DFT results

wurtzite GaN, scandium substitutional on gallium next to a nitrogen-site vacancy (ScGa–VN), charge +2, spin 1/2, about Cs symmetry, nucleus: Ga with 3 N at 1.88 to 1.89 Å, 3.35 Å from the atom with the most spin by r2SCAN on HSE06 geometries => e²qQ/h for ⁶⁹Ga 88.5 MHz, N↑ − N↓ in the atom's Voronoi cell 0.112 electrons